Relaxed structures from a DFT study of an As vacancy near the interface of pseudomorphic In0.5Ga0.5As on InP(001)

They can include metastable forms and reference structures, such as a clean host or a free molecule. Learned potentials proposed many of the starting structures, and made any amorphous part.

A periodic cell (As55Ga24In72P40, charge -2, net moment 1 μB), relaxed in r2SCAN:
191
Lattice="11.8138 0 0 0 11.8138 0 0 0 35.5036" pbc="T T T"
As 4.387 1.6 0.784
As 10.288 1.593 0.786
As 1.543 4.371 0.789
As 7.449 4.365 0.784
As 4.386 7.5 0.782
As 10.298 7.505 0.785
As 1.544 10.27 0.785
As 7.457 10.289 0.792
In 0.014 0.031 2.242
In 5.926 5.944 2.244
In 5.933 0.056 2.255
Ga 2.976 2.995 2.275
Ga 8.873 2.988 2.276
In 0.024 5.952 2.253
Ga 2.978 8.897 2.273
Ga 8.889 8.905 2.273
As 1.623 1.498 3.7
As 7.519 1.528 3.744
As 4.327 4.489 3.724
As 10.222 4.489 3.709
As 1.632 7.414 3.727
As 7.527 7.425 3.699
As 4.338 10.388 3.705
As 10.242 10.386 3.732
Ga 2.988 0.046 5.189
Ga 8.869 0.035 5.214
In 0.024 2.997 5.166
In 5.937 3.045 5.241
Ga 2.996 5.965 5.228
Ga 8.879 5.973 5.191
In 0.055 8.916 5.223
In 5.945 8.914 5.198
As 4.336 1.518 6.644
As 10.241 1.532 6.626
As 1.612 4.477 6.637
As 10.254 7.417 6.646
As 7.491 4.6 6.693
As 4.358 7.453 6.681
As 1.687 10.379 6.671
As 7.519 10.384 6.677
In 0.05 0.051 8.084
Ga 2.983 3.011 8.111
Ga 8.861 3.045 8.057
In 0.04 5.953 8.143
Ga 8.904 8.881 8.141
In 5.859 0.005 8.173
Ga 3.088 8.957 8.228
In 5.954 6.111 8.293
As 7.52 1.564 9.464
As 10.288 10.378 9.514
As 1.625 1.52 9.555
As 4.33 4.492 9.583
As 10.233 4.455 9.553
As 1.652 7.424 9.579
As 7.517 7.658 9.801
As 4.539 10.257 9.797
Ga 8.647 11.682 10.911
In 11.771 2.914 11.041
In 5.931 2.968 10.999
Ga 8.876 5.954 11
In 0.012 8.879 11.021
Ga 3.004 11.791 10.96
Ga 3.037 5.999 11.102
In 6.947 9.685 11.749
As 4.517 7.58 12.313
As 10.119 1.362 12.384
As 4.316 1.468 12.447
As 1.599 4.425 12.446
As 7.495 4.466 12.473
As 10.27 7.337 12.487
As 1.61 10.355 12.477
Ga 8.822 2.88 13.842
Ga 8.631 8.715 13.789
Ga 2.995 8.769 13.83
In 5.836 11.566 13.764
Ga 2.923 2.916 13.897
In 5.803 5.938 13.881
In 11.729 11.758 13.907
In 0 5.832 13.971
As 7.435 1.345 15.248
As 10.082 10.203 15.277
As 1.552 1.438 15.362
As 10.172 4.318 15.375
As 4.279 4.365 15.368
As 7.464 7.278 15.436
As 1.595 7.372 15.372
As 4.25 10.238 15.402
Ga 8.817 11.738 16.739
In 5.874 2.833 16.78
Ga 8.816 5.793 16.832
Ga 2.925 5.859 16.804
In 11.73 8.806 16.797
Ga 2.898 11.75 16.801
In 11.785 2.888 16.867
In 5.88 8.795 16.863
As 4.324 1.322 18.286
As 10.223 1.304 18.274
As 7.393 4.397 18.29
As 1.508 4.476 18.301
As 4.334 7.23 18.313
As 10.236 7.22 18.289
As 1.467 10.362 18.279
As 7.419 10.385 18.291
In 2.929 2.906 19.844
In 2.906 8.812 19.837
In 8.832 8.808 19.837
In 8.83 2.873 19.852
In 5.881 5.83 19.882
In 11.786 5.864 19.896
In 5.875 11.764 19.886
In 11.77 11.757 19.887
P 1.435 1.45 21.354
P 7.343 1.438 21.377
P 4.407 4.357 21.373
P 10.312 4.355 21.358
P 7.348 7.347 21.352
P 1.44 7.361 21.373
P 4.398 10.268 21.355
P 10.307 10.264 21.37
In 2.932 5.868 22.822
In 8.839 5.865 22.814
In 5.88 8.815 22.843
In 2.928 11.777 22.813
In 8.834 11.766 22.828
In 5.886 2.912 22.865
In 11.792 2.914 22.854
In 11.789 8.824 22.863
P 4.398 1.432 24.33
P 10.309 1.434 24.328
P 1.458 4.402 24.328
P 7.368 4.404 24.33
P 4.403 7.343 24.329
P 10.306 7.339 24.329
P 1.46 10.313 24.329
P 7.358 10.3 24.328
In 2.939 2.929 25.806
In 8.848 2.929 25.806
In 5.894 5.883 25.806
In 11.799 5.882 25.806
In 2.94 8.837 25.805
In 8.844 8.832 25.806
In 5.89 11.786 25.805
In 11.8 11.791 25.807
P 1.46 1.458 27.292
P 7.366 1.456 27.289
P 4.417 4.411 27.29
P 10.324 4.411 27.291
P 1.461 7.364 27.29
P 7.367 7.363 27.293
P 4.416 10.317 27.293
P 10.323 10.317 27.289
In 5.902 2.945 28.772
In 11.808 2.945 28.773
In 2.949 5.899 28.774
In 8.855 5.897 28.774
In 5.902 8.851 28.774
In 11.808 8.852 28.772
In 2.948 11.805 28.774
In 8.855 11.805 28.773
P 4.418 1.481 30.252
P 10.325 1.481 30.252
P 1.476 4.418 30.252
P 7.382 4.42 30.254
P 4.419 7.388 30.254
P 10.325 7.387 30.253
P 1.477 10.326 30.253
P 7.383 10.325 30.253
In 0.004 0.008 31.72
In 5.91 0.007 31.72
In 0.003 5.913 31.72
In 5.912 5.917 31.723
In 2.956 2.96 31.761
In 8.865 2.962 31.759
In 2.959 8.868 31.762
In 8.864 8.867 31.761
P 1.472 1.467 33.22
P 7.38 1.467 33.213
P 4.438 4.465 33.215
P 10.346 4.464 33.218
P 1.474 7.372 33.214
P 7.381 7.376 33.222
P 4.441 10.372 33.22
P 10.347 10.371 33.214
In 2.966 0.023 34.741
In 8.873 0.024 34.731
In 0.012 2.977 34.693
In 5.919 2.976 34.683
In 2.965 5.929 34.735
In 8.875 5.929 34.741
In 0.014 8.882 34.683
In 5.924 8.889 34.696

A periodic cell (As55Ga24In72P40, charge -2, net moment 1 μB), relaxed in r2SCAN:
191
Lattice="11.8138 0 0 0 11.8138 0 0 0 35.5036" pbc="T T T"
As 4.357 1.597 0.783
As 10.261 1.601 0.785
As 1.512 4.371 0.785
As 7.421 4.369 0.784
As 4.354 7.506 0.784
As 10.263 7.507 0.784
As 1.514 10.274 0.783
As 7.414 10.288 0.784
In 11.795 0.033 2.238
In 5.891 5.944 2.239
In 11.796 5.943 2.245
In 5.885 0.041 2.256
Ga 2.937 2.989 2.267
Ga 8.842 2.993 2.275
Ga 2.934 8.895 2.273
Ga 8.841 8.908 2.261
As 1.581 1.501 3.706
As 7.487 1.513 3.726
As 4.284 4.485 3.709
As 10.184 4.493 3.721
As 1.576 7.414 3.722
As 7.483 7.43 3.7
As 4.275 10.39 3.722
As 10.188 10.394 3.713
Ga 2.916 0.042 5.214
Ga 8.839 0.045 5.212
In 5.89 3.019 5.201
In 11.792 2.99 5.178
Ga 2.936 5.95 5.204
Ga 8.833 5.986 5.197
In 5.885 8.909 5.196
In 11.789 8.913 5.199
As 4.303 1.511 6.64
As 1.563 4.477 6.641
As 7.457 4.552 6.65
As 10.202 1.526 6.652
As 4.29 7.429 6.659
As 10.188 7.449 6.671
As 1.54 10.401 6.68
As 7.477 10.385 6.661
Ga 2.933 2.99 8.1
Ga 8.826 3.05 8.072
In 11.794 5.963 8.135
Ga 2.93 8.914 8.13
In 11.732 0.032 8.206
In 5.894 0.054 8.161
In 5.888 6.014 8.209
Ga 8.835 8.93 8.178
As 7.488 1.612 9.521
As 1.594 1.517 9.569
As 4.279 4.462 9.572
As 10.195 4.481 9.572
As 1.555 7.451 9.595
As 4.314 10.35 9.595
As 7.451 7.527 9.697
As 10.086 10.432 9.695
Ga 2.997 0.062 11.05
In 0.017 3.013 11.032
Ga 2.924 5.932 11.037
In 5.829 2.941 11.065
Ga 8.828 5.95 11.057
In 11.747 8.923 11.078
Ga 8.63 0.144 11.193
In 5.907 9.04 11.303
As 10.282 1.513 12.463
As 1.622 4.435 12.504
As 7.497 4.415 12.486
As 4.299 7.349 12.502
As 10.143 7.438 12.543
As 1.62 10.349 12.484
As 4.514 1.261 12.573
In 6.895 11.106 13.143
Ga 3.045 2.833 13.866
Ga 8.875 2.897 13.931
In 0.003 11.8 13.95
In 5.909 5.879 13.972
In 11.799 5.916 13.97
Ga 3.024 8.891 13.97
Ga 8.666 8.908 14.006
As 7.483 1.243 15.16
As 4.538 10.425 15.167
As 1.643 1.455 15.389
As 4.324 4.327 15.385
As 10.225 4.367 15.406
As 1.633 7.387 15.398
As 10.24 10.261 15.405
As 7.49 7.328 15.49
In 5.944 2.749 16.729
Ga 3.067 11.707 16.703
Ga 2.975 5.852 16.81
In 5.837 8.879 16.822
Ga 8.875 11.794 16.766
In 0.035 2.905 16.868
Ga 8.862 5.817 16.86
In 0.027 8.807 16.898
As 4.38 1.309 18.28
As 10.289 1.336 18.294
As 7.428 4.373 18.256
As 1.557 4.488 18.313
As 4.379 7.248 18.299
As 10.275 7.237 18.322
As 1.602 10.4 18.273
As 7.461 10.392 18.277
In 2.985 2.901 19.832
In 5.926 5.826 19.85
In 8.857 8.832 19.844
In 8.875 2.893 19.857
In 0.014 5.869 19.912
In 2.965 8.814 19.851
In 0.035 11.764 19.869
In 5.933 11.765 19.882
P 7.379 7.346 21.342
P 1.486 1.461 21.357
P 7.386 1.451 21.378
P 4.449 4.367 21.362
P 10.349 4.366 21.37
P 1.48 7.372 21.38
P 4.452 10.277 21.364
P 10.36 10.282 21.357
In 2.969 5.869 22.817
In 8.867 5.875 22.814
In 5.918 8.812 22.844
In 2.968 11.779 22.813
In 8.877 11.774 22.819
In 0.015 2.914 22.854
In 5.919 2.919 22.858
In 0.005 8.832 22.861
P 4.429 1.442 24.329
P 10.338 1.442 24.33
P 1.488 4.41 24.328
P 7.393 4.413 24.331
P 4.43 7.348 24.33
P 10.332 7.35 24.329
P 1.488 10.322 24.329
P 7.394 10.307 24.322
In 2.96 2.931 25.803
In 8.868 2.932 25.802
In 0.005 5.885 25.8
In 5.913 5.885 25.806
In 2.959 8.839 25.801
In 8.864 8.837 25.805
In 0.008 11.793 25.806
In 5.915 11.787 25.797
P 1.475 1.464 27.293
P 7.381 1.461 27.287
P 4.43 4.417 27.291
P 10.338 4.418 27.291
P 1.473 7.37 27.289
P 7.38 7.37 27.294
P 4.431 10.324 27.29
P 10.337 10.324 27.291
In 0.001 2.947 28.77
In 5.908 2.944 28.768
In 2.953 5.899 28.77
In 8.861 5.899 28.771
In 0 8.852 28.769
In 5.907 8.853 28.771
In 2.955 11.806 28.77
In 8.861 11.806 28.77
P 4.418 1.486 30.252
P 10.325 1.486 30.252
P 1.476 4.424 30.253
P 7.382 4.424 30.251
P 4.417 7.392 30.252
P 10.324 7.393 30.253
P 1.475 10.331 30.252
P 7.382 10.331 30.252
In 5.902 0.007 31.717
In 11.809 0.007 31.717
In 5.902 5.913 31.718
In 11.809 5.913 31.717
In 2.949 2.96 31.757
In 8.855 2.961 31.755
In 2.948 8.867 31.756
In 8.855 8.868 31.758
P 1.458 1.469 33.217
P 7.365 1.472 33.213
P 4.424 4.468 33.217
P 10.331 4.468 33.215
P 1.458 7.376 33.215
P 7.364 7.377 33.218
P 4.423 10.375 33.215
P 10.33 10.377 33.217
In 2.944 0.019 34.734
In 8.848 0.025 34.733
In 5.897 2.973 34.683
In 11.803 2.974 34.684
In 2.943 5.928 34.734
In 8.851 5.928 34.734
In 5.896 8.883 34.685
In 11.803 8.879 34.682

A periodic cell (As55Ga24In72P40, charge -1), relaxed in r2SCAN:
191
Lattice="11.8138 0 0 0 11.8138 0 0 0 35.5036" pbc="T T T"
As 4.37 1.589 0.791
As 10.277 1.59 0.795
As 1.529 4.36 0.799
As 7.436 4.357 0.79
As 4.37 7.494 0.795
As 10.281 7.495 0.79
As 1.529 10.262 0.791
As 7.436 10.275 0.804
In 11.811 0.02 2.244
In 5.907 5.928 2.246
In 5.895 0.03 2.26
Ga 2.955 2.976 2.28
Ga 8.856 2.981 2.279
In 0 5.935 2.252
Ga 2.952 8.886 2.28
Ga 8.872 8.893 2.276
As 1.6 1.48 3.722
As 7.506 1.493 3.732
As 4.308 4.468 3.731
As 10.201 4.483 3.729
As 1.601 7.4 3.734
As 7.503 7.414 3.709
As 4.285 10.384 3.738
As 10.231 10.37 3.741
Ga 2.926 0.025 5.243
Ga 8.856 0.018 5.209
In 5.912 2.988 5.213
In 11.809 2.976 5.173
Ga 2.962 5.941 5.214
Ga 8.855 5.975 5.202
In 0.038 8.904 5.238
In 5.911 8.904 5.19
As 10.225 1.495 6.645
As 1.584 4.458 6.641
As 4.326 1.48 6.67
As 7.483 4.53 6.656
As 4.316 7.439 6.666
As 10.215 7.444 6.681
As 7.492 10.372 6.674
As 1.599 10.377 6.767
Ga 2.942 2.965 8.094
Ga 8.86 3.017 8.053
In 0.01 5.953 8.122
In 11.716 0.005 8.227
In 5.904 6.007 8.181
Ga 3.047 8.914 8.231
Ga 8.854 8.919 8.181
In 5.89 11.811 8.196
As 7.479 1.609 9.505
As 10.248 4.421 9.541
As 4.265 4.487 9.54
As 1.621 1.465 9.567
As 1.57 7.453 9.595
As 7.5 7.473 9.677
As 4.519 10.248 9.795
As 10.033 10.441 9.75
In 0.036 2.958 11.024
In 5.854 3.016 10.993
Ga 8.87 5.878 10.985
Ga 2.943 5.955 11.027
Ga 3.015 11.795 11.015
In 11.752 8.929 11.052
Ga 8.535 0.188 11.252
In 6.328 8.936 11.615
As 4.393 1.418 12.468
As 10.244 1.518 12.48
As 1.625 4.435 12.478
As 7.496 4.436 12.479
As 10.209 7.334 12.461
As 4.344 7.375 12.478
As 1.606 10.35 12.484
In 6.475 11.696 13.283
Ga 8.568 8.658 13.777
Ga 2.969 2.878 13.906
Ga 8.892 2.969 13.931
Ga 3.031 8.885 13.92
In 11.754 11.763 13.94
In 5.844 5.835 13.971
In 0.025 5.902 13.972
As 4.538 10.425 15.14
As 10.045 10.2 15.228
As 7.506 1.406 15.266
As 1.588 1.439 15.368
As 4.268 4.331 15.416
As 10.243 4.398 15.416
As 1.626 7.428 15.38
As 7.443 7.285 15.464
Ga 3.054 11.746 16.681
Ga 8.842 11.755 16.739
In 5.902 2.828 16.811
Ga 2.939 5.89 16.819
In 11.732 8.838 16.792
In 5.852 8.888 16.806
In 0.018 2.902 16.882
Ga 8.865 5.838 16.861
As 1.549 10.4 18.183
As 4.353 1.315 18.285
As 10.26 1.313 18.262
As 7.427 4.423 18.279
As 1.537 4.5 18.308
As 4.368 7.276 18.279
As 10.263 7.264 18.306
As 7.44 10.399 18.275
In 2.962 2.917 19.84
In 8.86 2.886 19.845
In 2.917 8.834 19.81
In 8.848 8.845 19.85
In 0.032 11.77 19.843
In 5.909 5.866 19.863
In 11.808 5.882 19.905
In 5.908 11.77 19.89
P 1.467 1.464 21.342
P 10.332 4.369 21.35
P 7.369 7.369 21.346
P 4.413 10.278 21.34
P 10.36 10.295 21.339
P 7.37 1.455 21.366
P 4.439 4.382 21.35
P 1.466 7.384 21.36
In -0.001 2.923 22.847
In 2.955 5.883 22.811
In 8.855 5.878 22.811
In 5.892 8.828 22.84
In 2.951 11.786 22.81
In 8.871 11.781 22.813
In 5.908 2.929 22.854
In 11.809 8.84 22.856
P 4.419 1.448 24.317
P 10.33 1.448 24.322
P 1.478 4.415 24.314
P 7.385 4.417 24.323
P 4.418 7.354 24.323
P 10.325 7.353 24.317
P 1.478 10.326 24.323
P 7.382 10.315 24.308
In 2.952 2.937 25.799
In 8.861 2.937 25.802
In -0.001 5.89 25.798
In 5.905 5.891 25.804
In 2.951 8.845 25.802
In 8.854 8.841 25.798
In 0 11.798 25.805
In 5.908 11.794 25.794
P 1.472 1.466 27.287
P 7.377 1.463 27.283
P 4.426 4.418 27.286
P 10.335 4.42 27.286
P 1.47 7.371 27.285
P 7.378 7.372 27.288
P 4.429 10.327 27.284
P 10.332 10.324 27.283
In 0 2.948 28.77
In 5.906 2.946 28.769
In 2.952 5.9 28.77
In 8.86 5.901 28.771
In 5.906 8.855 28.77
In 11.812 8.854 28.769
In 2.954 11.807 28.77
In 8.859 11.806 28.769
P 4.421 1.483 30.253
P 10.327 1.483 30.251
P 1.479 4.421 30.253
P 7.385 4.421 30.252
P 4.421 7.39 30.252
P 10.327 7.39 30.254
P 1.478 10.328 30.252
P 7.385 10.328 30.253
In -0.001 0.004 31.72
In 5.907 0.003 31.72
In 0 5.91 31.72
In 5.907 5.912 31.72
In 2.953 2.957 31.759
In 8.861 2.958 31.758
In 2.955 8.864 31.76
In 8.86 8.865 31.761
P 1.467 1.463 33.222
P 7.374 1.464 33.219
P 4.432 4.463 33.221
P 10.341 4.46 33.221
P 1.468 7.369 33.22
P 7.374 7.371 33.224
P 4.436 10.367 33.224
P 10.338 10.371 33.223
In 2.953 0.013 34.738
In 8.857 0.018 34.74
In 0.002 2.968 34.691
In 5.907 2.967 34.685
In 2.953 5.921 34.74
In 8.862 5.921 34.738
In 0.001 8.874 34.684
In 5.912 8.877 34.696

A periodic cell (As55Ga24In72P40, charge -1), relaxed in r2SCAN:
191
Lattice="11.8138 0 0 0 11.8138 0 0 0 35.5036" pbc="T T T"
As 4.364 1.566 0.794
As 10.272 1.562 0.8
As 1.521 4.333 0.803
As 7.431 4.332 0.795
As 4.364 7.47 0.798
As 10.274 7.468 0.795
As 1.524 10.239 0.793
As 7.43 10.241 0.808
In 5.902 5.904 2.248
In 11.808 11.806 2.249
In 5.902 0.011 2.255
Ga 2.946 2.948 2.283
Ga 8.848 2.946 2.283
In 11.801 5.903 2.257
Ga 8.853 8.845 2.286
Ga 2.944 8.857 2.28
As 1.6 1.449 3.731
As 7.491 1.479 3.748
As 4.302 4.442 3.727
As 10.196 4.437 3.734
As 7.511 7.344 3.739
As 1.587 7.371 3.735
As 4.306 10.346 3.721
As 10.198 10.349 3.727
In 11.8 2.939 5.188
In 5.907 2.991 5.234
Ga 2.953 5.908 5.208
In 5.92 8.864 5.185
In 11.79 8.858 5.206
Ga 2.963 11.804 5.215
Ga 8.839 11.804 5.216
Ga 8.843 5.87 5.253
As 1.585 4.423 6.643
As 4.339 1.46 6.671
As 10.195 1.473 6.664
As 4.339 7.378 6.651
As 10.19 7.378 6.682
As 1.591 10.332 6.66
As 7.489 10.337 6.679
As 7.48 4.437 6.774
In 11.803 0.006 8.123
Ga 2.968 2.956 8.1
In 11.797 5.889 8.126
Ga 2.985 8.855 8.109
In 5.933 0.014 8.203
Ga 8.821 2.857 8.225
Ga 8.833 8.854 8.175
In 5.923 6.012 8.251
As 1.655 7.333 9.534
As 1.571 1.513 9.551
As 4.351 4.39 9.581
As 10.169 4.44 9.585
As 4.311 10.321 9.603
As 10.264 10.289 9.579
As 7.603 1.275 9.781
As 7.411 7.593 9.784
Ga 2.926 0.018 10.989
In 5.953 2.885 11.033
In 11.795 2.975 11.033
Ga 2.992 5.877 11.029
Ga 8.818 5.958 11.035
In 0.08 8.807 10.983
Ga 9 11.398 11.445
In 5.901 9.234 11.464
As 10.242 7.401 12.444
As 4.319 1.428 12.474
As 10.271 1.456 12.508
As 1.588 4.441 12.482
As 7.487 4.441 12.49
As 4.311 7.371 12.483
As 1.586 10.348 12.483
Ga 8.976 9.312 13.473
In 5.882 11.379 13.579
Ga 8.823 2.887 13.896
Ga 2.986 2.958 13.912
Ga 2.922 8.818 13.925
In 0.067 0.048 14.011
In 11.775 5.891 13.972
In 5.949 5.976 13.985
As 7.401 1.284 15.172
As 7.62 7.614 15.192
As 1.648 1.55 15.436
As 4.339 4.414 15.38
As 10.157 4.377 15.379
As 1.57 7.375 15.411
As 4.28 10.279 15.39
As 10.237 10.337 15.372
Ga 8.818 5.987 16.707
Ga 8.823 11.811 16.747
In 5.918 2.833 16.758
Ga 2.962 5.887 16.822
In 5.942 8.825 16.81
Ga 2.972 11.808 16.822
In 11.787 2.967 16.89
In 11.786 8.836 16.882
As 7.426 4.504 18.18
As 4.378 1.367 18.309
As 10.23 1.369 18.273
As 1.534 4.526 18.314
As 4.379 7.287 18.282
As 10.233 7.27 18.294
As 1.523 10.432 18.292
As 7.439 10.425 18.279
In 8.839 2.978 19.81
In 5.902 5.854 19.849
In 2.953 8.857 19.838
In 8.837 8.858 19.849
In 2.949 2.94 19.855
In 11.797 5.909 19.901
In 5.919 11.798 19.903
In 11.781 11.807 19.885
P 7.356 7.373 21.337
P 1.45 1.485 21.353
P 7.377 1.511 21.351
P 4.43 4.399 21.36
P 10.324 4.402 21.354
P 1.463 7.408 21.357
P 4.431 10.307 21.361
P 10.325 10.307 21.363
In 8.848 0.004 22.817
In 2.943 5.901 22.814
In 8.844 5.901 22.817
In 5.896 8.835 22.847
In 2.94 11.804 22.816
In 5.898 2.944 22.86
In 11.798 2.945 22.853
In 11.804 8.857 22.86
P 4.411 1.46 24.323
P 10.321 1.464 24.328
P 1.47 4.431 24.319
P 7.378 4.431 24.328
P 4.412 7.366 24.327
P 10.319 7.369 24.322
P 1.472 10.338 24.328
P 7.376 10.333 24.312
In 2.941 2.947 25.803
In 8.849 2.947 25.808
In 5.896 5.899 25.808
In 11.802 5.899 25.803
In 2.943 8.853 25.807
In 8.848 8.856 25.801
In 5.895 11.801 25.8
In 11.803 11.808 25.809
P 1.466 1.471 27.292
P 7.369 1.466 27.287
P 4.419 4.422 27.291
P 10.328 4.424 27.292
P 1.463 7.375 27.29
P 7.372 7.378 27.289
P 4.421 10.33 27.291
P 10.327 10.33 27.29
In 5.896 2.945 28.773
In 11.803 2.947 28.775
In 2.942 5.9 28.775
In 8.85 5.901 28.775
In 5.897 8.854 28.774
In 11.803 8.853 28.774
In 2.944 11.807 28.775
In 8.849 11.807 28.774
P 4.415 1.478 30.258
P 10.32 1.478 30.256
P 1.472 4.416 30.257
P 7.378 4.416 30.257
P 4.415 7.385 30.256
P 10.321 7.385 30.258
P 1.472 10.323 30.257
P 7.379 10.323 30.257
In 5.897 5.902 31.724
In 11.804 5.9 31.724
In 5.898 11.808 31.724
In 11.803 11.808 31.724
In 2.943 2.947 31.764
In 8.85 2.946 31.764
In 2.944 8.854 31.763
In 8.85 8.854 31.764
P 1.459 1.45 33.225
P 7.369 1.446 33.227
P 4.425 4.448 33.225
P 10.334 4.447 33.225
P 1.462 7.354 33.225
P 7.366 7.357 33.228
P 4.427 10.354 33.225
P 10.333 10.354 33.225
In 5.898 2.949 34.689
In 11.803 2.949 34.694
In 2.943 5.9 34.745
In 8.851 5.901 34.741
In 5.897 8.86 34.696
In 11.805 8.854 34.689
In 2.944 11.81 34.74
In 8.851 11.805 34.747

A periodic cell (As55Ga24In72P40, charge -1), relaxed in r2SCAN:
191
Lattice="11.8138 0 0 0 11.8138 0 0 0 35.5036" pbc="T T T"
As 4.358 1.6 0.78
As 10.261 1.603 0.785
As 1.513 4.371 0.785
As 7.422 4.369 0.782
As 4.354 7.508 0.783
As 10.265 7.508 0.781
As 1.515 10.274 0.782
As 7.416 10.29 0.786
In 5.883 0.045 2.249
In 11.795 0.033 2.231
In 5.892 5.945 2.232
In 11.796 5.944 2.239
Ga 2.939 2.988 2.262
Ga 8.841 2.993 2.271
Ga 2.935 8.896 2.269
Ga 8.845 8.907 2.256
As 1.582 1.498 3.704
As 7.486 1.513 3.726
As 4.286 4.486 3.708
As 10.184 4.496 3.719
As 1.577 7.414 3.721
As 7.486 7.429 3.696
As 4.273 10.395 3.72
As 10.193 10.392 3.713
Ga 2.911 0.039 5.211
Ga 8.837 0.038 5.201
In 5.893 3.022 5.196
In 11.792 2.989 5.162
Ga 2.94 5.952 5.194
Ga 8.833 5.986 5.192
In 5.894 8.917 5.179
In 11.794 8.913 5.198
As 4.305 1.508 6.635
As 10.202 1.521 6.639
As 1.561 4.477 6.629
As 4.299 7.439 6.644
As 7.458 4.555 6.654
As 10.181 7.456 6.673
As 1.544 10.396 6.694
As 7.481 10.381 6.664
In 5.889 0.048 8.15
Ga 2.93 2.987 8.073
Ga 8.828 3.036 8.053
In 11.791 5.965 8.111
Ga 2.956 8.916 8.127
In 11.707 0.02 8.196
In 5.899 6.045 8.195
Ga 8.831 8.929 8.189
As 1.584 1.509 9.541
As 7.499 1.594 9.515
As 4.269 4.487 9.53
As 10.199 4.468 9.551
As 1.561 7.447 9.573
As 4.364 10.315 9.619
As 7.44 7.548 9.732
As 10.052 10.447 9.725
Ga 2.984 0.035 10.978
In 0.012 2.998 11.009
In 5.851 2.995 10.979
Ga 2.924 5.935 11.014
Ga 8.801 5.91 11.013
In 11.784 8.964 11.024
Ga 8.583 0.157 11.274
In 5.967 9.086 11.432
As 4.443 1.362 12.461
As 10.28 1.528 12.474
As 1.65 4.397 12.474
As 7.502 4.403 12.483
As 4.293 7.346 12.479
As 10.27 7.329 12.454
As 1.644 10.35 12.472
In 6.488 11.443 13.112
In 0.036 0.005 13.905
Ga 3.034 2.855 13.897
Ga 8.885 2.908 13.944
In 5.881 5.854 13.924
In 0.063 5.845 13.981
Ga 3.028 8.872 13.954
Ga 9.098 8.501 14.206
As 7.468 1.282 15.179
As 4.514 10.428 15.169
As 1.64 1.457 15.397
As 4.328 4.337 15.4
As 10.23 4.375 15.415
As 1.636 7.394 15.401
As 10.241 10.291 15.375
As 7.454 7.303 15.485
Ga 3.065 11.725 16.719
In 5.941 2.77 16.762
Ga 2.976 5.865 16.821
In 5.845 8.922 16.832
Ga 8.822 11.788 16.777
In 0.032 2.908 16.883
Ga 8.873 5.812 16.883
In 0.029 8.808 16.906
As 4.377 1.318 18.292
As 10.279 1.323 18.276
As 7.427 4.388 18.27
As 1.559 4.495 18.313
As 10.274 7.247 18.326
As 4.394 7.263 18.285
As 1.595 10.411 18.267
As 7.46 10.394 18.301
In 2.98 2.91 19.847
In 2.965 8.819 19.849
In 8.879 2.89 19.859
In 5.925 5.844 19.865
In 0.017 5.871 19.919
In 8.863 8.831 19.87
In 0.028 11.77 19.877
In 5.923 11.778 19.903
P 1.48 1.466 21.355
P 7.388 1.459 21.378
P 4.449 4.377 21.361
P 10.348 4.369 21.364
P 1.482 7.379 21.373
P 7.378 7.354 21.352
P 4.444 10.28 21.363
P 10.361 10.289 21.361
In 2.967 5.877 22.824
In 8.867 5.875 22.823
In 2.963 11.784 22.82
In 8.876 11.781 22.83
In 0.013 2.92 22.86
In 5.918 2.928 22.864
In 0.009 8.837 22.867
In 5.913 8.82 22.855
P 4.428 1.448 24.324
P 10.338 1.449 24.331
P 1.486 4.415 24.325
P 7.393 4.417 24.331
P 4.428 7.353 24.331
P 10.334 7.354 24.325
P 1.487 10.326 24.33
P 7.392 10.314 24.321
In 2.959 2.936 25.806
In 8.867 2.937 25.809
In 0.005 5.89 25.805
In 5.912 5.89 25.811
In 2.959 8.844 25.809
In 8.864 8.841 25.807
In 0.007 11.798 25.812
In 5.913 11.793 25.802
P 1.475 1.469 27.291
P 7.38 1.466 27.287
P 4.429 4.42 27.29
P 10.338 4.423 27.29
P 1.473 7.374 27.289
P 7.381 7.375 27.292
P 4.431 10.329 27.289
P 10.336 10.327 27.288
In 5.907 2.948 28.771
In 0.001 2.95 28.772
In 2.953 5.903 28.772
In 8.861 5.904 28.774
In 0 8.856 28.772
In 5.907 8.857 28.772
In 2.955 11.81 28.773
In 8.86 11.809 28.772
P 10.325 1.489 30.25
P 4.418 1.489 30.252
P 1.476 4.427 30.252
P 7.382 4.427 30.251
P 4.418 7.396 30.25
P 10.324 7.396 30.253
P 1.475 10.334 30.251
P 7.383 10.334 30.252
In 5.902 0.009 31.717
In 11.808 0.009 31.717
In 5.902 5.917 31.718
In 11.809 5.916 31.717
In 2.948 2.963 31.758
In 8.856 2.964 31.755
In 2.949 8.87 31.756
In 8.855 8.87 31.759
P 1.458 1.471 33.216
P 7.366 1.473 33.212
P 4.424 4.471 33.215
P 10.332 4.47 33.215
P 1.46 7.377 33.214
P 7.365 7.379 33.218
P 4.425 10.377 33.214
P 10.331 10.379 33.217
In 2.944 0.021 34.731
In 8.848 0.027 34.731
In 5.898 2.975 34.678
In 11.804 2.976 34.682
In 2.943 5.929 34.732
In 8.852 5.929 34.731
In 5.897 8.886 34.684
In 11.805 8.881 34.677
